Formula & Space group & System & Method & Remark & Calculated VBM–CBM gap [eV] \\
\hline
rhombohedral Al$_{6}$PAs$_{5}$ & #146 & - & HSE06 hybrid DFT & - & 2.45 \\
trigonal HgMg$_{5}$Se$_{4}$Te$_{2}$ & #156 & - & GGA-PBEsol & - & 0.52 \\
tetragonal TaZn$_{8}$ & #139 & - & TM & - & 0.00 \\
cubic La$_{3}$RuSn & #221 & at 1 GPa & vdW-DF-cx & - & 0.00 \\
orthorhombic TaCoAg & #63 & - & TASK & - & 0.00 \\
CdI2-type FeBr$_{2}$ & #164 & spins parallel & rVV10+SOC & - & 0.00 \\
MgNdNi2P2 & P-3m1 & - & HSE12s & - & 0.00 \\
orthorhombic Rb$_{6}$O$_{2}$ClBr & #65 & - & v2-sregTM & - & 0.59 \\
CaIr2Pb7 & I4/mmm & on the lattice of CaIr2In7 & MS-PBEl & - & 0.00 \\
tetragonal Ca$_{2}$ZrTiN$_{4}$ & #99 & - & HSE06 hybrid DFT & - & 2.15 \\
MnFeNi4Ga2 & P4/mmm & +3% uniaxial strain along [001] & HISS & doubtful: it relaxed to a cell whose proportions differ from the given one's by over 8% & 0.00 \\
orthorhombic Ba$_{3}$ZrTi$_{2}$O$_{9}$ & #38 & +1% biaxial strain in the (001) plane, other dimensions held & GW (G₀W₀@r²SCAN) & - & 3.63 \\